zinc-blende InP (No. 216), vanadium-for-In substitution, defect conc. 1E20/cm³, zero charge, 2 unpaired e⁻, temp. 300 K, relaxation-time approx.
functional: PBEsol (partly with r2SCAN force constants) + T-matrix and Boltzmann transport
remark: the same calculation in r2SCAN missed its lab check; leaves out scattering by the defect's spin or reorientation
frequency below which phonons carry 50% of the heat: 1.2 THz
mean free path below which phonons carry 50% of the heat: 520 nm

clean m-ZrO₂(1̄11), surface Zr atom (bonded to 6 O, and to Br of the adsorbate; 1.3 Å below the adsorbate-free surface's top heavy atom) beside reacted HBr (split into Br (on Zr) and H (on O)), at a coverage of 0.75/nm²
functional: HSE06 ΔSCF on r2SCAN+rVV10 geometries
remark: its lab check passed, but had no case like this; its calibration, in a metal, may not carry over; other products may be lower; less sure for a transition metal in a compound
Zr 3d5/2 XPS peak position on a binding-energy scale zeroed at the adsorbate-free surface's vacuum level and calibrated with one measured line: 186.78 eV